Calculated properties

## alpha-cristobalite SiO$_{2}$(101) with a surface Cl concentration of 4.9 atoms nm⁻², reaction Cl* + Hf(MeCp)2Me(OMe) → Me* + Hf(MeCp)2Cl(OMe) (Hf(MeCp)2Me(OMe) = methoxo(methyl)bis(methylcyclopentadienyl)hafnium), simulation cell cross-section 1.63 nm²
r2SCAN+rVV10 results
length of the new C-Si bond in the product: 1.83 Å